First-principles data

Formula, Space group, System, Theory, Energy of formation of a 5 nm nanocrystal based on surface slabs optimised with an ML potential instead of DFT [eV/atom]
Li₂Hf₅(CN₂)₂N₆, "P3̄m1, #164", -, "r2SCAN, with faces that a learned potential relaxed and DFT didn't", -1.227
NdAl₃C₃, "P6₃/mmc, #194", -, "r2SCAN, with faces that a learned potential relaxed and DFT didn't", -0.086
Sc₂CF₂, "P3̄m1, #164", -, "r2SCAN, with faces that a learned potential relaxed and DFT didn't", -2.628
BaLa₂PdO₅, "P4/mbm, #127", -, "r2SCAN, with faces that a learned potential relaxed and DFT didn't", -2.714
rhombohedral Al₄C₃, "R3̄m, #166", -, "r2SCAN, with faces that a learned potential relaxed and DFT didn't", -0.055
Sr3NdNi4, R-3m, -, "r2SCAN, with faces that a learned potential relaxed and DFT didn't", 0.050
alpha-NdB₃O₆, -, -, "r2SCAN, with faces that a learned potential relaxed and DFT didn't", -2.885
LaYSiI, "P3m1, #156", face: (0 0 1), "r2SCAN, with faces that a learned potential relaxed and DFT didn't", -0.848
Ca₂Sb, "I4/mmm, #139", face: (0 0 1), "r2SCAN+rVV10, with faces that a learned potential relaxed and DFT didn't", -0.896
SmZnPO, "P4/nmm, #129", -, "r2SCAN, with faces that a learned potential relaxed and DFT didn't", -1.896
GdHI, "P6̄m2, #187", face: (0 0 1), "r2SCAN, with faces that a learned potential relaxed and DFT didn't", -0.816
SrScSb, "I4/mmm, #139", face: (0 0 1), "r2SCAN+rVV10, with faces that a learned potential relaxed and DFT didn't", -0.812
KTmS₂, "R3̄m, #166", -, "r2SCAN, with faces that a learned potential relaxed and DFT didn't", -2.070
Y2Co2I, P-6m2, face: (0 0 1), "r2SCAN, with faces that a learned potential relaxed and DFT didn't", -0.411
Gd3O4I, R-3m, -, "BEEF-vdW, with faces that a learned potential relaxed and DFT didn't", -3.027
BaPt(SeO3)2, C2/m, -, "r2SCAN, with faces that a learned potential relaxed and DFT didn't", -1.275